Simulation summary

Task: estimate the PBE0-D3(BJ)//ωB97X-D3(BJ) result for the gas-phase dissociation Hdmae → CH2NMe2 + CH2OH (parent molecule: 2-dimethylaminoethanol) (remark: not checked against measurements).
Answer: bond strength (BDE, 0 K) 3.21 eV

Task: estimate the PBEsol on r2SCAN geometries result for helium interstitial at the I<sub>2</sub> intrinsic stacking fault on the (0001) plane in hafnium (Hf) in P6<sub>3</sub>/mmc (remark: not checked against measurements).
Answer: defect–fault interaction energy at the energetically preferred fault site, negative if attractive -0.304 eV

Q: What does scalar-relativistic MP2 give for an isolated pair of neutral He and Si atoms (lowest electronic state found, head-on collision, by centre-of-mass energy) (remark: not checked against measurements)?
A: The distance of closest approach at 1000 eV is 0.1648 Å and the distance of closest approach at 3000 eV is 0.0822 Å.

Q: What does r2SCAN+rVV10 give for a lone H atom on a single substrate-free layer of pristine 2D h-BN (remark: not checked against measurements; roughly relaxed, and needn't be a minimum or a saddle)?
A: The energy relative to the free atom (held at the neck of the widest channel) is 4.35 eV.